First-principles data

When ZrTi2Co9 [R-3m] is calculated with DFT (r2SCAN), the formation energy is -0.17 eV/atom.
When La3In2 [Immm] is calculated with DFT (r2SCAN), the formation energy is -0.55 eV/atom.